crystal, space group, theory, result
Cu2 Li4 Se3, #139, r2SCANh, theoretical least direct gap 2.43 eV; density 4.27 g/cm³; energy above competing phases 29 meV/atom
Eu1 Lu1 N2, #129, r²SCAN, density 10.07 g/cm³; energy above competing phases 45 meV/atom; cohesive energy 5.56 eV/atom; states at Fermi level 0.81 per eV per atom
Mn4Au5Sn4, P-43m, r²SCAN, volume 20.6 Å³ per atom
Tl3VBr5, P63/mcm, r2SCAN+U, energy of formation -1.02 eV per atom